Calculations on NbS2Br2 [C2/m] with r2SCAN+D4 yield an average in-plane electron effective mass of 1.00 m0.